DFT results

crystal, symmetry, system, theory, result
Ga2TeSe, -, sheet, DFT (r2SCAN), lattice parameter along the a axis 3.934 angstrom; mean nearest-neighbour (NN) spacing 2.504 angstrom; vertical height h between the lowest and highest atoms 4.843 angstrom; shortest center-to-vertex distance in the Te coordination polyhedron 2.629 angstrom; maximum first-shell Te–neighbour separation r_max 2.629 angstrom
HgBe3S2Se2, "Pmm2, orthorhombic", -, DFT (PBEsol), volume per atom 18 Å³/atom